DFT results

With r2SCAN+rVV10, we obtain for a surface N atom (bonded to 3 Ti, and to Ti of the adsorbate; level with the adsorbate-free surface's top heavy atom) beside the adsorbed product of the step N-Ti(NEtMe)3* + NH3 → N-Ti(NH2)(NEtMe)2* + HNEtMe (earlier: Ti(NEtMe)4 binds at N-H and loses NEtMe as HNEtMe) on fully NH-covered TiN(111), with NH on the N sites that continue the bulk lattice (θ = 1.08 nm⁻²) (remark: an idealized termination; the product may have lower forms) a length of the shortest nitrogen–titanium bond of 1.98 Å, a max. N-Ti bond distance of 2.01 Å and a N–Ti bond length to the adsorbate of 2.08 Å.